1. OCH₃-terminated α-cristobalite SiO₂(101) (4.9 OCH₃/nm²), band of the O-C stretch of CH3 bonded to O (mixed with the Si-O stretch of O bonded to C and Si; 8 modes per cell), cell area 1.6 nm²: rev-vdW-DF2 (remark: not checked against measurements) infrared intensity per cell for polarization perpendicular to the surface 520 km/mol
2. clean α-Al₂O₃(0001) surface, band of the Al-O stretch of O bonded to three Al and Hf (mixed with the motion of the slab's own bonds; antisymmetric Al-O stretch of O bonded to two Al and Hf; one mode per cell) at the reacting site before the step HfCl3* → HfCl2* + Cl* (earlier: HfCl4 dissociates at its bond to Cl), cell area 1.4 nm²: rev-vdW-DF2 (remark: not checked against measurements; other bonds also changed, which the equation doesn't show; less sure, as it couples to atoms that were held) infrared intensity per cell for polarization perpendicular to the surface 18 km/mol
3. adsorbate-free Mo(110), band of the up-and-down vibration of H bonded to three Mo (mixed with the in-plane vibration of H bonded to three Mo; one mode per cell) at the reacting site before the step Et* + H* → C2H6 (earlier: C2H6 dissociates at a bond to H), cell area 1.1 nm²: r2SCAN+rVV10 (remark: not checked against measurements) infrared intensity per cell for polarization perpendicular to the surface 0.3 km/mol
4. bare Ir(111), band of the C-H stretch of CH3 bonded to N (the higher in wavenumber of 2 such; 4 modes per cell) at the reacting site after the step Hf(NMe2)4 → Hf(NMe2)3* + NMe2*, 1.0 nm² cell: rev-vdW-DF2 (remark: not checked against measurements; the product may have lower forms) infrared intensity per cell for polarization perpendicular to the surface 50 km/mol
5. β-Si₃N₄(101̄0) with 4.5 NH₂/nm² and 4.5 NH/nm², band of the Si-N stretch of NH bonded to Hf and Si (mixed with the Si-N stretch of NH2 bonded to Si; one mode per cell) at the reacting site after the step N-H* + HfCl4 → N-HfCl3* + HCl, cell area 1.3 nm²: rev-vdW-DF2 (remark: not checked against measurements; the product may have lower forms) infrared intensity per cell for polarization perpendicular to the surface 90 km/mol
6. amorphous Si₂N₂O with 1.7 NH₂/nm², 3.4 OH/nm² and 3.4 NH/nm², band of the antisymmetric Si-N stretch of NH bonded to two Si (mixed with the Si-N stretch of NH2 bonded to Si; 3 modes per cell), cell area 1.2 nm²: GGA-PBEsol (remark: not checked against measurements; one small patch, and a learned potential made the glass) infrared intensity per cell for polarization perpendicular to the surface 54 km/mol
7. adsorbate-free W(110), band of the bend of CH bonded to two C and Ru (mixed with the C-C stretch of CH bonded to two C and Ru; the 3rd highest in wavenumber of 6 such; 2 modes per cell) at the reacting site after the step RuCp2 → Ru(C5H5)* + C5H5*, cell area 1.1 nm²: rev-vdW-DF2 (remark: not checked against measurements; the product may have lower forms) infrared intensity per cell for polarization perpendicular to the surface 0.2 km/mol
8. otherwise hydrogen-saturated 2×1 silicon (001) surface, band of the rock of SiH3 bonded to Si (2 modes per cell) at the reacting site after the step SiH3CH3(g) → SiH3* + CH3* (at the two atoms of one dimer (bare Si and bare Si)), cell area 2.4 nm²: GGA-PBEsol (remark: not checked against measurements; the product may have lower forms; rough, from few k-points) in-plane IR intensity per cell (x + y) 16 km/mol
9. AlN(10-10), with one OH on each top Al and one H on each top N, band of the Al-O stretch of OH bonded to Al (2 modes per cell) at the reacting site after the step O-H* + HfCl4 → O-HfCl3* + HCl, 0.9 nm² cell: HSE06-D3(BJ) (remark: not checked against measurements; this method's intensities are noisy here, and weak ones by twofold or more; the product may have lower forms) infrared intensity per cell for polarization perpendicular to the surface 20 km/mol
10. amorphous InGaZnO4 with 6.9 OH per nm², band of the O-H stretch of OH bonded to two Zn (one mode per cell) at the reacting site before the step O-H* + O-ZnEt* → (O)2Zn* + C2H6 (earlier: ZnEt2 binds at O-H and loses Et as C2H6), 1.2 nm² cell: GGA-PBEsol (remark: not checked against measurements; one small patch, and a learned potential made the glass) infrared intensity per cell for polarization perpendicular to the surface 10 km/mol
11. bare monoclinic HfO2(-111), band of the Hf-O stretch of O bonded to Hf and Mo (mixed with the Mo-O stretch of O bonded to three Hf and Mo; Hf-O stretch of O bonded to two Hf and Mo; one mode per cell) at the reacting site after the step MoO2Cl2 → MoO2Cl* + Cl*, 1.3 nm² cell: rev-vdW-DF2 (remark: not checked against measurements; the product may have lower forms) infrared intensity per cell for polarization perpendicular to the surface 27 km/mol
12. hydroxylated h-La₂O₃(0001) (10.0 OH nm⁻²), band of the O-H stretch of weakly hydrogen-bonded OH bonded to three La (the higher in wavenumber of 2 such; 2 modes per cell) at the reacting site after the step O-H* + HfCl4 → O-HfCl3* + HCl, cell area 1.2 nm²: GGA-PBEsol (remark: not checked against measurements; one of several forms of this termination; the product may have lower forms) infrared intensity per cell for polarization perpendicular to the surface 54 km/mol